TiTaO₄ (space group P2/c, #13), (001) facet, 5.0 Å film
functional: r2SCAN+rVV10
ionization energy: 4.23 eV

BaSnS₃ (space group C2/m, #12)
functional: MACE-MPA-0 (machine-learned potential)
formation energy: -1.08 eV/atom

Au₃Cu₂Zn₃ (space group P-62m, #189), (10-10) facet, 6.0 Å film
functional: r²SCAN
remark: doubtful
electronic density of states near the Fermi level (within about 0.2 eV): 0.368 states/eV per atom

InAl₄P₃Sb₂ (space group R3m, #160), (11-20) facet, 8.2 Å film
functional: r2SCAN+SOC
remark: doubtful: it includes the strain energy of another functional's geometry
surface formation energy: 0.64 J/m^2

YTaN2 (space group P63/mmc), Lu substituting for Y, 1 in 8
functional: HSE06
remark: doubtful: it includes the strain energy of another functional's geometry
substitutional energy: -0.17 eV

Ti₅Ga₂Sn (space group Fmmm, #69)
functional: HSE06
electronic density of states near the Fermi level (within about 0.4 eV): 0.690 states/eV per atom

Pt₅AgZn₆ (space group Cmmm, #65)
functional: r2SCAN+SOC
electronic density of states near the Fermi level (within about 0.4 eV): 0.216 states/eV per atom

IrCo₅Ni (space group I4mm, #107)
functional: PBEsol
a-axis length: 2.531 Å
cell parameter along the c axis: 24.12 Å
calculated density: 11.73 g/cc
mean nearest-neighbor separation: 2.453 Å
separation of the closest pair of atoms: 2.424 Å

Ti₂NbC₂N (space group I4mm, #107), neutral point defect V_Ti (next to 5 C and 1 N), 30-atom cell
functional: PBEsol
electronic density of states near the Fermi level (within about 0.4 eV): 0.293 states/eV per atom

Cu₂CdSnS₂Se₂ (space group Fmm2, #42), point defect Bi_Sn, 1 in 4
functional: r2SCAN+rVV10
remark: doubtful: the moment doesn't fit the electron count, so bands are partly filled on this k-mesh
total spin moment per cell: 0.649 μB
largest local spin magnetic moment μ_spin: 0.072 μB

orthorhombic beryllium silicon nitride, point defect Pt_Be, 1 in 8
functional: r²SCAN
total spin moment per cell: 2 μB
largest local spin magnetic moment μ_spin: 0.902 μB

Hg₂As₃Br (space group C2/c, #15), (110) facet, 12.1 Å film
functional: r²SCAN
mean nearest-neighbor separation: 2.549 Å
distance between the top and bottom atomic planes of the slab: 12.21 Å
separation of the closest pair of atoms: 2.434 Å

TaMoSi (space group Pnma, #62), (100) facet, 10.2 Å film
functional: PBEsol
surface formation energy: 3.31 J/m^2

Mg₃Se₂Te (space group Cm, #8)
functional: PBEsol
G_VRH: 13.73 GPa
Hill Young's modulus EH: 37.24 GPa
Poisson's ratio from the Hill-averaged bulk and shear moduli: 0.356
longitudinal acoustic velocity (polycrystalline average): 4.196 km/s
isotropic aggregate VS: 1.983 km/s
Debye temperature derived from elastic moduli: 217.7 K

Sr2Cu2Zn (space group C2/m), Au substituting for Cu, 1 in 14
functional: SOGGA
remark: doubtful: it includes the strain energy of another functional's geometry
substitutional energy: -1.24 eV

Ti₂VMoC₄ (space group R3m, #160)
functional: r2SCAN+SOC
electronic density of states near the Fermi level (within about 0.4 eV): 0.415 states/eV per atom